Simulation summary

Calculations on ZrCl<sub>4</sub>/GaSb(110), clean surface (coverage 0.63 per nm², intact) with r2SCAN+rVV10 yield a length of the shortest adsorbate-to-surface Zr-Sb bond of 3.20 Å and a largest change in Zr-Cl bond length on adsorption of 0.090 Å.